Simulation summary

Formula  Symmetry  System  Functional  Remark  Result
Rb2InAuH6  I4/mmm  -  PBEsol  -  ρ_calc 5.763 g/cm³; average nearest-neighbour interatomic distance 2.063 angstrom; lattice parameter a 5.636 angstrom; c 8.868 angstrom; average distance from the In site to its 2 nearest neighbors 1.999 angstrom
Mg2CdCu4O7  R3m  -  r2SCAN  -  average DOS within approximately ±0.4 eV of the Fermi level 0.695 states/eV per atom
Sr2MnN2O8  C2/m  -  HSE06  -  average distance from the Mn site to its 4 nearest neighbors 2.063 angstrom
Fe2CoNi  P4/mmm  -  PBEsol  -  average DOS within approximately ±0.2 eV of the Fermi level 1.187 states/eV per atom; mean Fermi velocity ⟨vF⟩ 2.353 10⁵ m/s; spin polarization near the Fermi level -75.34 %; maximum atom-resolved spin moment 2.661 μB
TiMn2S6  C2/m  P = 1 GPa  rev-vdW-DF2  -  volume per atom 17.6 A^3/atom
Ba2Cu4Zn3Ga  P-4m2  -  PBEsol  -  formation energy -0.10 eV/atom
AuSbAs  P213  -  PET-OMAD-S (machine-learned potential)  -  bulk modulus K 89 GPa
PbS3  P21/m  -  LDA  -  computed Eg^dir 0.338 eV
TiFe2In  P4/mmm  up-up-down-down spin configuration  LDA  doubtful: it includes the strain energy of another functional's geometry  total energy with respect to the ferromagnetically initialised state 6.652 meV per Fe atom
SrCaTi4O10  P1  biaxial ε∥ = -3%, (100) plane  r2SCAN  doubtful  hole effective mass (harmonic mean over directions) 1.247 m₀
NbV5  Cmmm  -1.5% biaxial (001) strain at constant perpendicular cell length  EV93  -  average DOS within approximately ±0.2 eV of the Fermi level 1.645 states/eV per atom
C2H6Cl5TaTe  Cmc2_1  -  HSE06+D3  -  computed Eg^dir 2.807 eV
CaZn2O3  Immm  at 20 GPa  mBJ  -  computed Eg^dir 4.219 eV
AlGaS2Se  Cmc2_1  biaxial ε∥ = -1.6%, (010) plane  mTASK  -  hole effective mass (harmonic mean over directions) 1.562 m₀
KCoBr3  P6_3/mmc  FM state  r2SCAN+rVV10  -  maximum atom-resolved spin moment 2.578 μB
CaBeZn2S4  I-42m  -  PBEsol  -  median of the optical transition energies 5.915 eV